[HSE06] Au₂WS₄ (I4̄2m): theoretical lowest direct band-gap energy E_dir = 1.791 eV
[r2SCAN] RbKC₂ (Cc): energy relative to the ordered Pmmn structure = 25.88 meV per atom
[HSE06] B₅PBi₂Sb₂ (I4̄m2) (remark: doubtful): theoretical lowest direct band-gap energy E_dir = 0.291 eV
[LAK] Sc₄Sb₃Se (Cmmm) (remark: doubtful: it includes the strain energy of another functional's geometry): ΔEf = -1.08 eV atom⁻¹
[PET-OMat-S (machine-learned potential)] NbRu₅Si₄ (P4/mmm): bulk modulus K = 236 GPa
[PET-OMat-S (machine-learned potential)] YCoIn₅ (P4/mmm), ε = +2.4% along [001], all other strain components zero: E_strained − E_unstrained = 4.520 meV per atom, axial stress under uniaxial loading (tensile positive) = 2.629 GPa
[PET-OMat-S+D3(BJ) (machine-learned potential)] Al4P3As (R3m): elastic stiffness coefficient c44 = 39.09 GPa, Poisson's ratio νH in the Hill approximation = 0.274, empirically predicted hardness HV = 6.746 GPa, polycrystalline P-wave velocity = 7.229 km/s, S-wave velocity of the polycrystalline material = 4.034 km/s, Debye characteristic temperature from elastic data = 485.8 K
[TASK] Mg₄NiO₅ (C2/m), up-up-down spin configuration: magnetization M = 0.07 μB per atom
[PBEsol] In4GaP5 (I-4): mh* (harmonic average over directions) = 0.137 mₑ
[PET-OMAD-S (machine-learned potential)] Zn5Te2SSe2 (P1), P1 order with 39% unlike pairs: ΔEf = -0.57 eV atom⁻¹
[HISS] tetragonal tungsten bronze K₃Li₂Nb₅O₁₅ (P4/mbm), +3% biaxial strain in (110), no Poisson relaxation: theoretical lowest direct band-gap energy E_dir = 4.106 eV; vs experimental value: unstrained K3Li2Nb5O15 (P4bm): band gap 3.2 eV (298 K)
[GW (G0W0@PBEsol)] CsCl-type PdAl, +0.8% isotropic strain within the (001) plane: DOS near EF (about ±0.2 eV) = 0.318 states/eV per atom, average Fermi velocity = 10.32 10⁵ m/s
[PET-OMAD-S (machine-learned potential)] TiVN₂ (R3̄m), uniaxially strained by +2.4% along [112̄0]: mean atomic volume = 8.9 Å³/atom
[HSE06] KLiAuAs (R3m): DOS near EF (about ±0.2 eV) = 0.026 states/eV per atom
[PET-OMat-S (machine-learned potential)] V₇Ru (I4/mmm), ε = -4.5% along [001], all other strain components zero: E_strained − E_unstrained = 28.64 meV per atom, axial stress under uniaxial loading (tensile positive) = -16.02 GPa
[M06-SX] Se₂S (C2): theoretical lowest direct band-gap energy E_dir = 2.699 eV, mh* (harmonic average over directions) = 0.498 mₑ
[r2SCAN] Hf₃TiO₈ (Cmmm): ΔEf = -3.53 eV atom⁻¹
[r2SCAN] Au₄S₃ (I4₁/amd): DOS near EF (about ±0.4 eV) = 0.422 states/eV per atom
[HSE06] Cr₂VNb₂N₅ (P1̄), C2/m atomic arrangement: magnetization M = 0.61 μB per atom
[DD-PBE0] Sc₂BiSbSe₆ (Cm), shear strain of +4.5% between the [001] and [010] directions: theoretical lowest direct band-gap energy E_dir = 1.373 eV
[HSE06] Cd2Be4Se3Te3 (P3m1), +2.4% biaxial strain in the (0001) plane: mean atomic volume = 24.3 Å³/atom
[PBEsol] Sc₄RhCo₂Hg (R3̄m): a = 4.531 Å, cell length c = 22.46 Å, calculated density = 7.501 g/cm^3, average nearest-neighbour interatomic distance = 2.680 Å, shortest bond length from Hg to its first coordination sphere = 2.833 Å, largest Hg–ligand distance in the first coordination shell = 3.247 Å
[PBEsol] CaPdP (P6₃/mmc): mean atomic volume = 19.5 Å³/atom
[r2SCAN] LuNbO₄ (I4₁/amd): mh* (harmonic average over directions) = 1.485 mₑ, modulus of rigidity (Hill average) = 42.64 GPa, E_Hill = 116.5 GPa, elastic stiffness coefficient c11 = 263.9 GPa, elastic stiffness coefficient c12 = 72.89 GPa